With r²SCAN, we obtain for an In atom (bonded to 5 O; to 6 O without the defect; 2.58 Å from the defect) at an O vacancy holding one H (charge +1; as H on metal; the missing O was bonded to 2 In, 1 Ga and 1 Zn; nearest metals Ga at 1.7 Å, Zn at 2.0 Å, In at 2.6 Å, In at 2.9 Å and Ga at 3.2 Å) in amorphous InGaZnO4 of low density (5.53 g/cm³) (remark: not checked against measurements; a learned potential made the glass; without the cell's charged background, about 0.2 eV higher per unit of positive charge; with the core hole its sign may differ) a ΔEB(In 1s, initial state) with respect to the pristine-film In average of 0.50 eV and an initial-state ΔBE(In 1s) vs. the same atom without the defect of 0.32 eV.